DFT results

formula  space group  case  theory  remark  result
reaction Ir(acac)3* → Ir(acac)2* + acac* on Ir(111) precovered with 1.9 acac per nm²  -  1.61 nm² cell, acac: acetylacetonate  harmonic transition-state theory on RPBE//rev-vdW-DF2  the barrier may be too high, as the path starts above the reactants' lowest state; DFT didn't follow the whole path; may be too fast, as any rise to the separated fragments isn't counted; the reactant is unbound in this method, so this means little  lg(k_fwd/s⁻¹) at 200 °C -49.3; lg(k_fwd/s⁻¹) at 300 °C -39.1; lg(k_fwd/s⁻¹) at 400 °C -31.9
Si  Fd-3m  struck Si lattice atom, bonded to 4 Si, 144-atom cell at 0 K, kicked along [0.29 0 -1], 44° from pointing at a bonded neighbour, on a line that passes 1.4 Å from the Si atom 4.3 Å ahead, one trajectory after a recoil of 24.8 eV  r2SCAN molecular dynamics  -  excess potential energy over the defect-free crystal at t = 3.47 fs 1.34 eV; excess potential energy over the defect-free crystal at t = 5.26 fs 2.84 eV; excess potential energy over the defect-free crystal at t = 8.07 fs 5.27 eV; excess potential energy over the defect-free crystal at t = 11.07 fs 6.48 eV; excess potential energy over the defect-free crystal at t = 16.33 fs 6.35 eV; excess potential energy over the defect-free crystal at t = 25.16 fs 10.27 eV
bare Rh(111)  -  Al atom (in AlCl2; bonded to 2 Cl, and to 3 Rh of the surface) of the adsorbed product of the step AlCl3 → AlCl2* + Cl*, coverage 1.01 per nm²  r2SCAN ΔSCF on r2SCAN+rVV10 geometries  its lab check passed, but had no case like this; its calibration, in a metal, may not carry over; the product may have lower forms  Fermi-referenced Al 2p3/2 XPS binding energy calibrated to a single measured peak 73.02 eV
clean Ge(100)-p(2×2) with buckled dimers  -  surface Ge atom (bonded to 3 Ge, and to N of the adsorbate; 0.5 Å below the adsorbate-free surface's top heavy atom; one of 2 alike) beside the adsorbed product of the step Hf(NMe2)4 → Hf(NMe2)3* + NMe2*, coverage 0.78 per nm²  PBEsol ΔSCF on r2SCAN+rVV10 geometries  its lab check passed, but had no case like this; a 3p hole stands in for the 3d one; the product may have lower forms  binding energy E_b of the germanium 3d5/2 level with respect to the vacuum level of the surface without adsorbates (calibrated to one measured line) 33.88 eV; XPS chemical shift of Ge 3d5/2 from the substrate component 0.06 eV
clean Mo(110) single-crystal surface  -  ordered monolayer of the thiol C6H6S (R-SH → RS* + ½ H2, R = phenyl), 4.77 molecules per nm², 2 per cell  r2SCAN+rVV10 on rev-vdW-DF2 geometries  not checked against measurements  energy change per molecule on reaction of the gas with the uncoated surface (negative if energy is released) -2.96 eV; work function of the unfunctionalized surface 4.76 eV
amorphous HfO2 with 6.7 OH/nm²  -  (cyclopentadienyl)tris(dimethylamido)hafnium adsorbed on a full inhibitor layer of butyl(dimethylamino)dimethylsilane (bound by SiMe2(nBu)(NMe2) + H* → SiC6H15* + C2H7N; 2.5 per nm²), 1.19 nm² cell, gas at 10 Pa  transition-state theory on optB88-vdW//r2SCAN+rVV10  not checked against measurements; one patch of a glass that a learned potential made; with estimated vibrations  log10(equilibrium coverage) of the molecularly adsorbed species at 250 °C, as a fraction of sites and with reactions neglected -5.8
an extra Ba atom in organosilicate glass (SiCOH) with one methyl group to each Si  -  mean over cells' lowest sites  r2SCAN+rVV10 on r2SCAN geometries  not checked against measurements; the glass is a bond-switching model  E(2+/0) - E_VBM 3.55 eV
Si46N32C26H28 model of a-SiCN:H at 21 at% H  -  one Xe atom, at one cell's lowest site, centred 2.56 Å from the nearest atom of the undisturbed glass, closest contact Xe to H 2.65 Å  rev-vdW-DF2 on r2SCAN+rVV10 geometries  not checked against measurements; the glass is a bond-switching model  incorporation energy relative to the isolated gas species (negative if bound) -0.34 eV